Simulation summary

Within LDA, vanadium at the molybdenum position (site 1 of 2) in Mo2SnS6 (space group P3m1, no. 156) (substituted fraction x = 1/8) (remark: doubtful: it includes the strain energy of another functional's geometry) is found to have a ΔE_sub of -0.1 eV.
The (010) face of K2Ag2GeSe4 (space group Fddd, no. 70) (thickness t = 6.8 Å) was studied in PBEsol, where its conduction band minimum below the vacuum level equals 3.3 eV.
Co2TlSe2 (space group I4/mmm) was studied in BEEF-vdW, where its net spin moment equals 0.3 μB/atom.
The neutral nitrogen vacancy (VN) (next to 3 Ta, 1 Ti and 2 Zr) in ordered Zr0.5Ti0.5TaN2 (space group Pmm2, no. 25) (simulation box of 32 atoms) was studied in r2SCAN, where its density of states within about 0.4 eV of the Fermi energy equals 0.361 states/eV per atom.
A (10-10) surface slab of TiV2 (thickness of about 13 Å, with substitution of the outermost V by Zn) was studied in r2SCAN, where its theoretical band-gap energy equals 0.0 eV.
Within HSE06, FePtNi2 (space group I4/mmm, no. 139) is found to have a density of states within about 0.2 eV of the Fermi energy of 0.290 states/eV per atom, a near-EF spin polarization of -33.63 % and a maximum atom-resolved spin moment of 3.519 Bohr magnetons.
The (001) face of Ti2Nb2C3 (space group C2/m, no. 12) (thickness t = 15.8 Å) was studied in r2SCAN, where its WF equals 3.4 eV.
The (110) face of LiTaCoGa (space group F-43m, no. 216) (thickness t = 10.3 Å) was studied in mBEEF, where its WF equals 3.5 eV.
Within HSE06, the (100) surface of D022 NbAl3 (space group I4/mmm) (5.7 Å film) is found to have a WF of 4.5 eV.
A neutral Ce vacancy in CeNiGa6 (space group P4/mmm) (32-atom cell) was studied in r2SCAN, where its density of states within about 0.4 eV of the Fermi energy equals 0.880 states/eV per atom and its maximum atom-resolved spin moment equals 0.560 Bohr magnetons.
Within PBEsol, Cs2NH5 (space group Cm, no. 8) is found to have a transverse acoustic velocity vT in polycrystalline form of 1.147 km/s and a Debye temperature ΘD from the average sound velocity of 142.1 K.
Within HSE06, a neutral H interstitial in Ti3Cr2Si3 (space group P63/mcm) (32-atom cell, from the pure elements) (remark: doubtful: it includes the strain energy of another functional's geometry) is found to have a formation energy E_f of -0.5 eV.
A neutral N interstitial in CaCu4In (space group F-43m) (24-atom cell) was studied in HSE06, where its density of states within about 0.4 eV of the Fermi energy equals 0.301 states/eV per atom.
Within r2SCAN+D3(BJ), an ultrathin sheet of Bi2Te3-type In2Te3 (3-layer slab) is found to have a cleaving energy of 0.4 J/m².
Within r2SCAN, the (10-10) surface of Mg2NiSi (space group P63/mmc) (3.5 Å film) is found to have a surface energy γ of 1.2 J/m².
Tin at the aluminum position (SnAl) in ordered In0.75Al0.25P0.25As0.75 (space group Pm, no. 6) (substituted fraction x = 1/4) was studied in HSE06 (remark: doubtful: it includes the strain energy of another functional's geometry), where its ΔE_sub equals 1.8 eV.
Within PBEsol, LaPd3Sn (space group Imma, no. 74) is found to have a mass per unit volume of 9.551 g/cm^3, an avg. NN distance rNN of 2.695 Å, a lattice parameter a of 5.587 Å, a lattice parameter b of 7.960 Å, a c-axis lattice parameter of 9.020 Å and a Sn–neighbour distance averaged over the 6 closest atoms of 2.673 Å.
Within PBEsol, a (010) surface slab of Al2Si2O7 (~12 Å thick, indexed on the ordered crystal's axes, outermost Al replaced by Sc) is found to have an avg. NN distance rNN of 1.682 Å, a distance between the outermost atomic planes of 11.22 Å and a first-neighbor distance from a substitutional site to the film's host atoms of 1.958 Å.
Within r2SCAN, the (001) face of Nb2Sn (space group I4/mmm, no. 139) (thickness t = 9.1 Å) is found to have a surface energy γ of 3.1 J/m².
The (100) face of MgAl2GeO6 (space group C2/c, no. 15) (thickness t = 7.9 Å) was studied in PBEsol, where its surface energy γ equals 0.4 J/m².
Within r2SCAN, KCrOsO6 (space group P312, no. 149) (remark: not the ground state) is found to have an enthalpy of formation of -1.6 eV per atom.
Germanium at the carbon position (Ge_C) (next to 3 Ta and 3 Ti) in Ta3Ti2V2C7 (space group R-3m, no. 166) (4.76% Ge doping) was studied in LDA, where its density of states within about 0.4 eV of the Fermi energy equals 0.376 states/eV per atom.
Within HSE06, the (010) surface of TaMoSi (space group Ima2) (9.0 Å film) (remark: doubtful: it includes the strain energy of another functional's geometry) is found to have a surface energy γ of 3.3 J/m².
A sheet of BSe (space group R3m) (1 layer) was studied in r2SCAN+D3(BJ), where its conduction band minimum below the vacuum level equals 2.9 eV.